Computed values

When Ca3YZr2As6 (space group C2/m) is calculated with r2SCAN, the modulus of rigidity is 42.1 GPa, the Young modulus is 106 GPa, the ν is 0.25, the crystal density is 4.86 g/cc, the bulk modulus (K) is 71.3 GPa and the elastic anisotropy index Aᵁ is 0.90. We ran r2SCAN on Ba2Cu6P3 (space group P-62m) and found that its modulus of rigidity is 23.8 GPa, its Young modulus is 61.5 GPa, its ν is 0.29, its crystal density is 5.65 g/cc, its bulk modulus (K) is 47.8 GPa and its elastic anisotropy index Aᵁ is 2.0.